First-principles data

When MoAg4 [I4/m, no. 87] is calculated with DFT-LDA (remark: doubtful: it includes the strain energy of another functional's geometry), the energy of formation is 0.58 eV/atom. When matlockite-type BiOI is calculated with RS-DDH, the calculated band gap is 2.20 eV. Measurements on BiOI (P4/nmm) find a band gap of 1.89 eV. When ScBiO4 [Cmmm, no. 65] (+1% biaxial strain parallel to (010)) is calculated with HSE06 hybrid DFT (remark: doubtful: two programs disagree under PBEsol), the calculated band gap is 1.68 eV. We ran HSEsol on Ti2BiSb3 [Fmm2, no. 42] (+0.5% biaxial strain parallel to (001)) and found that its density of states within about 0.2 eV of the Fermi level is 0.195 states/eV per atom. We ran HSE06+D3 on SnF4 [C2/c, no. 15] (at p = 2 GPa) and found that its calculated smallest direct gap is 5.537 eV. We ran HSE06 hybrid DFT on wurtz-stannite Cu2ZnSiS4 ([001] axis strained uniaxially by +1.5%) and found that its onset of strong absorption (10 per μm) is 4.163 eV, its reflectance at 589 nm is 18.08 %, its refractive index at 589 nm is 2.479, its extinction coefficient at 589 nm is 0.000, its refractive index at 193 nm is 2.645 and its extinction coefficient at 193 nm is 1.307. When MgZn3Se3Te [R3m, no. 160] is calculated with SOGGA, the hole mass (harmonic mean over directions) is 0.251 m_e. We ran HISS on L10 VRh ([110], [001] shear strain component = +2.25%) and found that its density of states within about 0.2 eV of the Fermi level is 0.726 states/eV per atom, its mean Fermi velocity is 6.380 10⁵ m/s, its energy relative to the unstrained cell is 1.677 meV/atom and its shear stress is 2.027 GPa.